DFT results

[r²SCAN+rVV10] TaRu3 (Pm-3m): B0 = 307 GPa
[MACE-MPA-0 (machine-learned potential)] Nb2BAs (P63/mmc): B0 = 203 GPa